DFT results

## In2RuMoSe6 in P1
r2SCAN+rVV10 results
density: 6.13 g/cm³
energy above competing phases: 60 meV/atom
cohesive energy: 4.01 eV/atom

## MgGa2GeO6 in C2/c
DFT-r2SCAN results
density: 5.23 g/cm³
cohesive energy: 5.01 eV/atom

## Li5AsO in C2/m
r2SCAN+rVV10 results
density: 2.45 g/cm³
energy above competing phases: 28 meV/atom
cohesive energy: 3.30 eV/atom

## PtGaAl in F-43m
DFT-r2SCAN results
density: 9.38 g/cm³
energy above competing phases: 8 meV/atom
cohesive energy: 4.84 eV/atom
states at Fermi level: 0.36 per eV per atom

## GeS2 in P3121
DFT-r2SCAN results
density: 3.24 g/cm³
energy above competing phases: 100 meV/atom
cohesive energy: 3.56 eV/atom
observed: GeS2 (phase not stated): density = 3.01 g/cm³, cohesive energy = 3.63 eV per atom (heats of formation)

## Cr5C2Se in Cmmm
DFT-r2SCAN results
density: 5.75 g/cm³
energy above competing phases: 145 meV/atom
cohesive energy: 4.44 eV/atom
states at Fermi level: 0.33 per eV per atom

## SiP2N4S in P21
r2SCAN+rVV10 results
density: 2.89 g/cm³
energy above competing phases: 75 meV/atom
cohesive energy: 4.87 eV/atom

## Zr4W3Os9 in Pm-3m
DFT-r2SCAN results
density: 16.88 g/cm³
energy above competing phases: 383 meV/atom
cohesive energy: 7.43 eV/atom
states at Fermi level: 0.96 per eV per atom

## Sr2Sc2O5 in Pnma
DFT-r2SCAN results
density: 4.76 g/cm³
cohesive energy: 6.17 eV/atom

## La4Sb3As in Pm-3m
r2SCAN+rVV10 results
density: 6.16 g/cm³
energy above competing phases: 36 meV/atom
cohesive energy: 5.11 eV/atom
states at Fermi level: 0.05 per eV per atom

## Tl2Au4Se3 in Pmmn
optB86b-vdW results
density: 10.42 g/cm³
energy above competing phases: -8 meV/atom

## Fe2AlSb in P4/mmm
r2SCAN+rVV10 results
density: 7.79 g/cm³
energy above competing phases: 346 meV/atom
cohesive energy: 3.92 eV/atom
states at Fermi level: 0.40 per eV per atom